Crystal  Case  Method  Remark  Result
amorphous In-Ga-Zn oxide (In:Ga:Zn = 1:4:1)  O atom (bonded to 1 In, 1 Ga and 1 Zn; 3.45 Å from the defect) at an O vacancy (charge 0; the missing O was bonded to 3 Ga; nearest metals Ga at 1.4 Å, Ga at 1.7 Å, Ga at 2.4 Å, Ga at 3.5 Å and In at 3.6 Å)  HSE06 on r2SCAN geometries  such values missed their lab check; a learned potential made the glass  ¹⁷O QCC (C_Q) 5.62 MHz
amorphous Ga-Zn oxide (Ga:Zn = 1:2)  O atom (bonded to 1 Ga and 2 Zn; 3.10 Å from the defect) at an O vacancy (charge 0; the missing O was bonded to 2 Ga and 2 Zn; nearest metals Ga at 1.5 Å, Zn at 1.5 Å, Ga at 1.9 Å, Zn at 2.9 Å and Ga at 3.5 Å)  r²SCAN  not checked against measurements; a learned potential made the glass; with the core hole its sign may differ  O 1s binding energy shift in the initial-state approximation, relative to the O mean in the pristine film -0.45 eV; change in the atom's initial-state O 1s binding energy on introducing the defect 0.06 eV
amorphous GaF3  reaction Ga* + 3 F* + C2H6(g) → Ga vacancy + GaF2(C2H5)(g) + HF(g) at a top Ga atom (originally bonded to 5 F), 1.39 nm² cell  rev-vdW-DF2//r2SCAN+rVV10  r2SCAN+rVV10 missed its lab check on which materials etch; one site of one small amorphous model  energy of the overall reaction per atom removed 2.95 eV
AlHCl* → AlH* + Cl* on the Al-terminated NiAl(100) surface  -  optB88-vdW//rev-vdW-DF2  the same calculation in rev-vdW-DF2 missed its lab check; an earlier saddle may be higher  E_TS − E_IS, with the adsorbed reactant as initial state 0.24 eV
a-GaZnO (Ga:Zn = 1:1)  Ga atom (bonded to 4 O; 3.31 Å from the defect) at an O vacancy holding one H (charge -1; as H on metal; the missing O was bonded to 2 Ga and 1 Zn; nearest metals Ga at 1.2 Å, Ga at 1.7 Å, Zn at 2.7 Å, Ga at 3.5 Å and Zn at 3.6 Å)  LAK on r2SCAN geometries  such values missed their lab check; a learned potential made the glass; metals trap two of the electrons; the sign means little, as η is near 1  C_Q(⁷¹Ga) -14.0 MHz
m-zirconia  Sc substituting for Zr (Sc_Zr), charge 0, spin 1/2, about C1 symmetry, nucleus: O with 3 Zr at 2.04 to 2.18 Å, 2.82 Å from the atom with the most spin  r2SCAN on HSE06 geometries  a lower, rearranged state exists; in a test radical the isotropic part was over 25% off the all-electron value  isotropic ¹⁷O HFCC -9.54 MHz; ¹⁷O anisotropic HFCC A_aniso (A∥ = A_iso + 2A_aniso) -9.66 MHz
monoclinic hafnium oxide  Ti–H defect pair (Ti_Hf–H_i), total magnetic moment 0 μB for q = -1 and 1 μB for q = -2, metastable configuration at q = -1  HSE  one charge is never the lowest (negative U); the pair isn't bound at some charges  E(-/2-) - E_VBM 3.92 eV; E_CBM - E(-/2-) 1.80 eV
reaction AlCpCl2* → AlCpCl* + Cl* on Al/Cu-terminated η2-CuAl(001) (axes b < c < a)  -  r2SCAN+rVV10//rev-vdW-DF2  this method puts whole depositions too far uphill  ΔE_rxn (species adsorbed separately) 0.42 eV